Computed values

According to r2SCAN meta-GGA, Ti₄Mn intermetallic (I4/m, no. 87) has a mean interband ε″ (800–2500 nm) of 36.